cubic Al3Sc [Pm-3m], unsupported 1.3-nm-thick nanosheet with (110) faces, made, 9 atomic layers, both faces Al-terminated, with 4.2 F atoms/nm² adsorbed in an ordered layer on the top face by DFT (r2SCAN) (remark: not checked against measurements) -> surface binding energy per adsorbed F atom with respect to ½ F2 (negative if favourable, not ZPE-corrected) -4.71 eV
tetragonal MoSi2 [I4/mmm], unsupported 2.94-nm-thick nanosheet with (110) faces, made, 13 atomic layers, with 5.6 F atoms/nm² adsorbed in an ordered layer on the top face by DFT (r2SCAN) (remark: not checked against measurements) -> surface binding energy per adsorbed F atom with respect to ½ F2 (negative if favourable, not ZPE-corrected) -3.76 eV